amorphous SiOC (9 at.% C, no H, modeled as Si<sub>42</sub>C<sub>10</sub>O<sub>64</sub>), reaction Si-O + HBr → Si-Br + H-O of one molecule with one Si-O bond, at one 1.66 Å bond picked as typical, with the attacked Si bonded to 3 O and 1 C, and the leaving O to 2 Si at an angle of 129° to the bond / r2SCAN+rVV10 (remark: this method missed its lab check on reaction energies; the glass is a bond-switching model; the attacked bond doesn't fully break) / reaction energy (from the free gas and the empty glass, negative if favourable): 1.57 eV
isolated Ru adatom at the A step of stepped Ru(0001), the step having a square microfacet and Ni in every third edge site / transition-state theory on RPBE with PBEsol's prefactor (remark: the same calculation in r2SCAN+rVV10 missed its lab check on barriers; functionals disagree on its spin; the added element's arrangement is assumed) / rate per path of hopping along the step's foot (25 °C): 1.7e-10 s⁻¹ / rate per path of hopping along the step's foot (100 °C): 6.3e-06 s⁻¹ / rate per path of hopping along the step's foot (250 °C): 1.0 s⁻¹ / rate per path of hopping along the step's foot (400 °C): 770 s⁻¹
amorphous In-Ga-Zn oxide (In:Ga:Zn = 2:1:3), O atom (bonded to 3 In and 1 Zn; 3.99 Å from the defect) at an O vacancy holding two H (charge 0; as two H on metals; the missing O was bonded to 1 Ga and 3 Zn; nearest metals Zn at 1.9 Å, Zn at 2.0 Å, Zn at 2.5 Å, Ga at 3.2 Å and Zn at 3.3 Å) / r²SCAN (remark: not checked against measurements; a learned potential made the glass; with the core hole its sign may differ) / initial-state O 1s binding-energy shift (relative to its element's mean in the defect-free film): -0.07 eV / initial-state O 1s binding-energy shift (relative to the same atom without the defect): 0.05 eV
α-cristobalite SiO2(101) with 4.9 single silanols per nm², reaction O-Cr(C5H5)* + H2O → O-Cr(OH)* + CpH (co-reactant's ligand exchange; following O-H* + CrCp2 → O-Cr(C5H5)* + CpH; the grafted Cr is bonded to one O and one OH of the surface), 1.63 nm² cell / transition-state theory on r2SCAN+rVV10 (remark: this method missed its lab check on barriers; a lower path may exist; the products lie above the transition state) / log10 of the rate constant of crossing the barrier in s⁻¹ (from the adsorbed state, 300 °C): 4.6 / log10 of the rate constant of crossing the barrier in s⁻¹ (from the adsorbed state, 400 °C): 5.6
amorphous mixed oxide of indium, gallium and zinc in the atomic proportions 2:3:1, O atom (of a hydroxyl; neighbours Ga at 1.87 Å (which has 4 O), Ga at 2.26 Å (5 O), In at 2.32 Å (6 O); H at 0.993 Å; 0.99 Å from the defect) at interstitial H (charge +1; as a hydroxyl; nearest metals Zn at 2.3 Å, Zn at 2.4 Å, Ga at 2.4 Å, Ga at 2.5 Å and In at 3.0 Å) / r2SCAN with half a core hole (remark: such values missed their lab check; a learned potential made the glass) / shift of the onset of the O K-edge absorption (relative to the same atom without the defect): 1.84 eV / shift of the centroid of the O K-edge absorption (relative to the same atom without the defect): 1.43 eV
gas-phase protolysis Pt(MeCp)(CH3)3 + PH3 → Pt(MeCp)(CH3)2(PH2) + CH4 / transition-state theory with Eckart tunneling on ωB97M-V//ωB97X-D3(BJ) (remark: this method missed its lab check on rates) / log10 of the rate constant in cm³ molecule⁻¹ s⁻¹ (100 °C, high-pressure limit): -38.0 / log10 of the rate constant in cm³ molecule⁻¹ s⁻¹ (200 °C, high-pressure limit): -32.9 / log10 of the rate constant in cm³ molecule⁻¹ s⁻¹ (300 °C, high-pressure limit): -29.5 / log10 of the rate constant in cm³ molecule⁻¹ s⁻¹ (400 °C, high-pressure limit): -27.1
β-Si3N4(0001) with 6.0 NH2 and 6.0 NH per nm², band of the symmetric N-H stretch of NH2 bonded to Hf (3 modes per cell) at the reacting site after the step N-HfCl(NH2)2* + NH3 → N-Hf(NH2)3* + HCl (earlier: HfCl4 binds at N-H and loses Cl as HCl, then NH3 replaces the grafted group's Cl with NH2, releasing HCl (twice)), 1.5 nm² cell / PBEsol (remark: not checked against measurements; the product may have lower forms) / infrared intensity (per cell, field normal to the surface): 0.3 km/mol
hexagonal gallium mononitride, potassium-for-gallium substitution, charge 0, spin 1, about Cs symmetry, nucleus: Ga with 4 N at 1.92 to 1.94 Å, 1.94 Å from the atom with the most spin, mean of 2 alike / DD-PBE0 on HSE06 geometries / quadrupole coupling eQVzz/h of ⁶⁹Ga: 15.5 MHz / net spin on the atom (in its Voronoi cell): -0.007 electrons
an extra Ar atom in amorphous WN, in one cell, at the most stable site, with nearby atoms N 2.53, N 2.57, W 2.65, N 2.73, N 2.75, W 2.82, N 2.90, W 3.25 Å away / r²SCAN (remark: a learned potential made the glass) / Bader charge of Ar: -0.03 e / rough partial volume of Ar: 8.8 Å³ / largest displacement of a host atom (one of W): 1.17 Å
niobium disilicide (space group P6<sub>2</sub>22), vacancy-mediated migration of tin, on Si's site, paired with a vacancy of Si / PBEsol on r2SCAN geometries (remark: not checked against measurements; activation energies built on it missed their lab check) / migration barrier (along [1-10]): 1.00 eV / upper bound on the migration barrier (in all three dimensions): 1.06 eV / top of the highest hop in which the guest moves (above the lowest guest-vacancy pair): 0.74 eV
the reaction Ni(CO)4* → Ni(CO)3* + CO* on Si-terminated NiSi2(111) precovered with 5.2 CH3 per nm², 1.15 nm² cell / harmonic transition-state theory on rev-vdW-DF2 (remark: this method missed its lab check on clean surfaces' barriers; may be too fast, as any rise to the separated fragments isn't counted) / log10 of the forward rate constant in s⁻¹ (200 °C): 5.4 / log10 of the forward rate constant in s⁻¹ (300 °C): 6.3 / log10 of the forward rate constant in s⁻¹ (400 °C): 6.9
bilayer of GaSe-type GaInS2 (S-In-Ga-S from the bottom) on SnSe2 in AbC AbbA stacking, sites lettered from the bottom, anions in capitals, strained to a common lattice / rev-vdW-DF2 (remark: not checked against measurements; sensitive to the choice of valence shells) / interlayer spacing between the facing atomic planes: 2.985 Å
amorphous In-Ga oxide (In:Ga = 1:5), O atom (bonded to 3 Ga; to 1 In and 2 Ga without the defect; 1.62 Å from the defect) at interstitial H (charge -1; as a hydroxyl; nearest metals Ga at 2.6 Å, In at 2.7 Å, Ga at 2.8 Å, Ga at 2.9 Å and Ga at 3.2 Å) / LAK on r2SCAN geometries (remark: such values missed their lab check; a learned potential made the glass; metals trap two of the electrons, and in HSE06 such forms are almost never as stable as charge +1; includes a lasting rearrangement of the glass) / quadrupole coupling C_Q of ¹⁷O: -3.35 MHz
S-decorated O vacancy near the interface of amorphous Al<sub>2</sub>O<sub>3</sub> on amorphous In<sub>3</sub>GaZn<sub>2</sub>O<sub>8</sub>, 0.4 Å into the amorphous In3GaZn2O8 from interface 1 / HSE06 (remark: one site in one model; the passivant doesn't stay bonded at the defect; its depth differs with its charge) / net spin moment (charge state +5): 1 μB / length of the S atom's shortest bond, to O (charge state +5): 1.504 Å / intrinsic atomic orbital (IAO) charge of the S atom (charge state +5): 1.24 e / largest Hirshfeld spin of one atom, on S (charge state +5): 0.53 μB
w-aluminium nitride, defect pair of a titanium-for-aluminum substitution and an yttrium-for-aluminum substitution, charge -1, spin 1, about Cs symmetry, nucleus: Ti with 5 N at 2.04 to 2.69 Å, part of the defect and with the most spin / PBEsol on HSE06 geometries (remark: transition-metal guests' couplings missed their lab check; much of the isotropic part may be the PAW potential's error; the orbital term is left out, and may be large) / isotropic ⁴⁷Ti hyperfine coupling a: 20.8 MHz
amorphous GeSe2, one H2 molecule, at one cell's bottleneck, in a ring of 11 Ge and 11 Se atoms, centred 2.54 Å from the nearest atom of the undisturbed glass, closest contact H to Se 2.60 Å / rev-vdW-DF2 on r2SCAN+rVV10 geometries (remark: not checked against measurements; a learned potential made the glass) / barrier to permeation (highest point of the easiest path through the glass, relative to the free gas): 0.25 eV / barrier to diffusion (highest point of the easiest path through the glass, relative to the lowest site): 0.37 eV
RuSi (space group Pm-3m), Fe migration by the vacancy mechanism, on Si's site, paired with a vacancy of Si / optB86b-vdW on r2SCAN geometries (remark: not checked against measurements; activation energies built on it missed their lab check) / migration barrier (in all three dimensions): 2.89 eV / top of the highest hop in which the guest moves (above the lowest guest-vacancy pair): 2.89 eV
amorphous mixed oxide of indium, gallium and zinc in the atomic proportions 5:1:3, O atom (bonded to 2 In, 1 Ga and 1 Zn; 3.59 Å from the defect) at an O vacancy with one H 2.5 Å away (charge -1; as H on metal; the missing O was bonded to 2 In, 1 Ga and 1 Zn; the metals nearest to the vacant site are In at 1.8 Å, In at 1.9 Å, In at 2.7 Å, In at 3.3 Å and Ga at 3.6 Å) / r²SCAN (remark: not checked against measurements; a learned potential made the glass; it may ionize in a larger cell; metals trap two of the electrons, and in HSE06 such forms are almost never as stable as charge +1; without the cell's charged background, about 0.2 eV higher per unit of positive charge; with the core hole its sign may differ) / initial-state O 1s binding-energy shift (relative to its element's mean in the defect-free film): 0.35 eV / initial-state O 1s binding-energy shift (relative to the same atom without the defect): -0.06 eV
diamond cubic elemental silicon, bismuth–vacancy pair, charge 0, spin 1/2, about Cs symmetry, nucleus: Si with 4 Si at 2.36 Å, 6.66 Å from the atom with the most spin / r2SCAN on HSE06 geometries (remark: the ground state is unsure; may be spin-contaminated) / net spin on the atom (in its Voronoi cell): -0.031 electrons
Te-site-doped ZnTe (F-43m) with 5.6×10²⁰ N atoms per cm³ (3.12% of that sublattice), periodic array of neutral dopants, at the undoped r2SCAN+rVV10 lattice, no spin-orbit coupling / TASK on r2SCAN geometries (remark: the same calculation in HSE06 missed its lab check) / rise of the absorption edge: -0.288 eV / optical effective mass of the holes: 0.545 m_e / unscreened plasma energy: 1.19 eV
GaSb (F-43m) with S on 6.25% of the Sb sites (1.1×10²¹ cm⁻³), periodic array of neutral dopants, at the undoped r2SCAN+rVV10 lattice, no spin-orbit coupling / r²SCAN (remark: not checked against measurements) / number of free electrons per dopant: 1
magnesium and silicon co-doped GaN, hexagonal BN-like polymorph with planarity enforced, 16.7% and 16.7% of cation sites respectively, clamped to the wurtzite phase's (0001) plane at -2% biaxial strain, one quasi-random Ga32Mg8Si8N48 cell / r²SCAN (remark: not checked against measurements) / energy relative to the wurtzite film: 605.1 meV per formula unit
4H-carborundum, defect pair of a scandium-for-silicon substitution and the oxygen interstitial, 4H polytype, charge 0, Cs symmetry / RPBE at r2SCAN's lattice / bond length O-C (at the defect): 1.373 Å
Al<sub>3</sub>Ni intermetallic (space group Pnma), Ni_Al–V_Al defect complex / r²SCAN (remark: not checked against measurements; its lowest form is Ni vacancy plus 2 × Ni on Al's site; a lower path may exist; the path runs obliquely to this direction; an unusually small prefactor, for which the harmonic approximation is untested) / Vineyard attempt frequency (along b): 0.065 THz